Calculated properties

When W on Sn's site in rutile SnO2 (space group P42/mnm) (in its lowest form at each charge) is calculated with HSE06 (remark: not checked against measurements), the lowest eigenvalue of the elastic dipole tensor in charge state +2, with the Fermi level at the VBM (positive for lattice expansion) is -10.6 eV, the intermediate principal double-force moment of the defect (elastic dipole, positive = expansive), charge +2, Fermi level at the top of the valence band is -6.1 eV and the maximum principal elastic dipole, charge +2, EF − E_VBM = 0 (positive for expansion) is 0.8 eV. We ran r²SCAN on C on O's site next to interstitial H in HfO2 (space group Pca21) (in its lowest form at each charge) (remark: not checked against measurements) and found that its lowest eigenvalue of the elastic dipole tensor in charge state +1, with the Fermi level at the VBM (positive for lattice expansion) is 3.4 eV, its intermediate principal double-force moment of the defect (elastic dipole, positive = expansive), charge +1, Fermi level at the top of the valence band is 8.5 eV and its maximum principal elastic dipole, charge +1, EF − E_VBM = 0 (positive for expansion) is 15.4 eV.